(101)-oriented alpha-cristobalite SiO<sub>2</sub> with 4.9 Q3 Si-OH surface sites per nm², gain peak (mostly the O-H stretch of hydrogen-bonded OH bonded to Si; the lower in wavenumber of 2 such) in the infrared difference spectrum (after less before, reacting groups only, field normal to the surface, 20 cm-1 line width) of the step O-HfCl3* + glycol → O-HfCl2(OCH2CH2OH)* + HCl (earlier: HfCl4 binds at O-H and loses Cl as HCl), 1.6 nm² supercell by r2SCAN+rVV10 (remark: not checked against measurements; the product may have lower forms) -> per-cell gain in infrared absorption intensity, given as that of one equally tall line 260 km/mol
GaAs(110), with one OH on each top Ga and one H on each top As, gain peak (mostly the antisymmetric deformation of CH3 bonded to Si) in the infrared difference spectrum (after less before, reacting groups only, field normal to the surface, 20 cm-1 line width) of the step O-H* + SiMe3(NMe2) → O-SiMe3* + HNMe2, 1.4 nm² cell by r2SCAN+rVV10 (remark: not checked against measurements; the product may have lower forms) -> per-cell gain in infrared absorption intensity, given as that of one equally tall line 7.2 km/mol